Calculated properties

compound, case, theory, remark, result
the gas-phase ligand exchange HfI4 + AlH3 → HfHI3 + AlH2I, -, PW6B95-D3(BJ)//ωB97X-D3(BJ), not checked against measurements, reaction enthalpy ΔHr (298 K) 43.0 kJ/mol
the gas-phase reaction Zn(OiPr)2 + HF → ZnF(OiPr) + iPrOH, -, r²SCAN-D4//PBE0-D3(BJ), not checked against measurements, ΔrH(298 K) -28.8 kJ/mol
gas-phase reaction SnH3(iBu) → SnH4 + Me2C=CH2, -, PBE0-D3(BJ), not checked against measurements, ΔrH(298 K) 93.0 kJ/mol; molar reaction entropy Δ_rS_m at 298 K and 1 bar 134 J/(mol K)
gas-phase reaction AlH(CH3)Cl → AlHCl + CH3, -, RPBE//PBE0-D3(BJ), not checked against measurements, "heat of reaction, ΔH, at 298 K 307.8 kJ/mol"
vapor-phase conversion of NbCl₅ and CH₃ into NbCl₄ and CH₃Cl by an abstraction mechanism, -, PBE0-D3(BJ)//ωB97X-D3(BJ), the same calculation in ωB97M-V missed its lab check on transition metals' reaction enthalpies, reaction enthalpy ΔHr (298 K) -69.6 kJ/mol
the gas-phase reaction CH2CHOH → C2H2 + H2O, -, CCSD(T)//PBE0-D3(BJ), not checked against measurements, "heat of reaction, ΔH, at 298 K 111.3 kJ/mol"
gas-phase reaction Rh(CH2CHCH2)3 → RhH(CH2CHCH2)2 + CH2CCH2, -, r²SCAN-D4//PBE0-D3(BJ), not checked against measurements, "heat of reaction, ΔH, at 298 K 183.4 kJ/mol"
gas-phase reaction SiCl3(CH2CH2CH3) + Si(OH)(OSiH3)3 → Si(OSiH3)3(OSiCl2(CH2CH2CH3)) + HCl, second reactant: a molecular model of a lone silanol; surface modeled: silica, ωB97M-V//ωB97X-D3(BJ), not checked against measurements, reaction enthalpy ΔHr (298 K) -45.2 kJ/mol; Gibbs free energy of reaction at 100 °C and 1 bar -19.3 kJ/mol; Gibbs free energy of reaction at 200 °C and 1 bar -12.0 kJ/mol; Gibbs free energy of reaction at 300 °C and 1 bar -4.7 kJ/mol; Gibbs free energy of reaction at 400 °C and 1 bar 2.6 kJ/mol
the gas-phase reaction Y(OiPr)3 + NH3 → Y(NH2)(OiPr)2 + iPrOH, -, ωB97M(2)//PBE0-D3(BJ), not checked against measurements, ΔrH(298 K) 82.4 kJ/mol
gas-phase reaction GaH2(OiPr) → GaH + iPrOH, -, ωB97M(2)//PBE0-D3(BJ), not checked against measurements, ΔrH(298 K) 134.2 kJ/mol
gas-phase reaction Al(C2H5)3 → AlH(C2H5)2 + C2H4, -, rev-vdW-DF2//PBE0-D3(BJ), the same calculation in ωB97M-V missed its lab check, "heat of reaction, ΔH, at 298 K 112.9 kJ/mol"
the gas-phase abstraction Zn(C2H5)2 + Cl → Zn(C2H4)(C2H5) + HCl, -, PW6B95-D3(BJ)//ωB97X-D3(BJ), -, reaction enthalpy ΔHr (298 K) -47.0 kJ/mol